Compound & Case & Method & Remark & Result \\
\hline
amorphous InGaZnO4 of low density (5.24 g/cm³) & O atom (bonded to 2 Ga and 1 Zn; 2.81 Å from the defect) at an O vacancy (charge 0; the missing O was bonded to 1 Ga and 2 Zn; nearest metals Zn at 1.4 Å, Zn at 1.6 Å, Ga at 1.6 Å, Zn at 3.5 Å and Ga at 3.6 Å) & LAK on r²SCAN geometries & such values missed their lab check; a learned potential made the glass & nuclear quadrupole coupling constant C_Q of ¹⁷O 4.75 MHz \\
amorphous In-Ga-Zn-O (In:Ga:Zn = 4:2:3) & O atom (bonded to 2 In, 1 Ga and 1 Zn; 3.81 Å from the defect) at interstitial H (charge +1; as a hydroxyl; nearest metals Ga at 2.5 Å, In at 2.5 Å, In at 2.6 Å, Ga at 2.7 Å and In at 2.8 Å) & r2SCAN meta-GGA & such values missed their lab check; a learned potential made the glass & nuclear quadrupole coupling constant C_Q of ¹⁷O 2.59 MHz; quadrupolar asymmetry parameter η$_Q$ 0.76 \\